We ran DD-PBE0 on HSE06 geometries on a complex of a Ga monovacancy and an O substitutional on N in wurtzite gallium nitride (charge 0, spin 1, about Cs symmetry, nucleus: Ga with 4 N at 1.92 to 1.95 Å, 1.92 Å from the atom with the most spin, mean of 2 alike, the higher in isotropic coupling's size of 2 such) (remark: the ground state is unsure) and found that its ⁶⁹Ga quadrupole coupling constant is 11.0 MHz and its local spin population from Voronoi analysis is -0.005 electrons.